Simulation summary

1. hydroxylated α-cristobalite SiO$_2$(101) (single silanols, 4.9 OH/nm²), band of the antisymmetric Sn-N stretch of N bonded to two C and Sn (mixed with the skeletal bend at N bonded to two C and Sn; 2 modes per cell) at the reacting site after the step O-SiMe3* + Sn(NMe2)4 → O-Sn(NMe2)3* + SiMe3(NMe2) (earlier: SiMe3(NMe2) binds at O-H and loses NMe2 as HNMe2), computational cell 1.6 nm² in area: r2SCAN+rVV10 (remark: such values missed their lab check in r2SCAN+rVV10; the product may have lower forms) harmonic vibrational frequency (intensity-weighted average) 528 cm^-1, harmonic frequency with H replaced by D 477 cm^-1